Calculated properties

Crystal; Space group; System; Method; Remark; Result
sapphire (alumina); -; nearest-neighbor Ca_Al–F_O pair, charge +2, spin 1, about C1 symmetry, nucleus: O with 3 Al at 1.86 to 1.96 Å, 1 O at 2.13 Å and 1 Ca at 2.14 Å, 2.13 Å from the atom with the most spin, mean of 2 alike; r²SCAN on HSE06 geometries; in a test radical the isotropic part was over 25% off the all-electron value; "isotropic part of the ¹⁷O hyperfine tensor -40.3 MHz; ¹⁷O dipolar hyperfine coupling T (A∥ = a_iso + 2T) -33.9 MHz"
monoclinic zirconia; -; nearest-neighbor La_Zr–Ti_Zr pair, charge 0, spin 1/2, about C1 symmetry, nucleus: O with 1 Ti at 1.89 Å, 1 Zr at 2.14 Å, 1 O at 2.16 Å and 1 La at 2.50 Å, 2.16 Å from the atom with the most spin; r²SCAN on HSE06 geometries; "a lower, rearranged state exists; in a test radical the isotropic part was over 25% off the all-electron value"; "isotropic part of the ¹⁷O hyperfine tensor -67.0 MHz; ¹⁷O dipolar hyperfine coupling T (A∥ = a_iso + 2T) -52.5 MHz"
monoclinic hafnium oxide; P2_1/c; nearest-neighbor C_O–Y_Hf pair, charge 0, spin 1/2, on the O site with 3 Hf at a mean 2.08 Å, about C1 symmetry, nucleus: O with 1 C at 1.47 Å and 3 Hf at 2.22 Å, 1.47 Å from the atom with the most spin; hybrid DFT (HSE06); -; "isotropic part of the ¹⁷O hyperfine tensor -9.29 MHz; ¹⁷O dipolar hyperfine coupling T (A∥ = a_iso + 2T) -11.1 MHz; CQ(¹⁷O) -7.43 MHz; quadrupole asymmetry parameter 0.40; net unpaired spin inside the atomic Voronoi polyhedron 0.067 electrons; Ns↑ − Ns↓ in the atom's PAW sphere 0.001 electrons"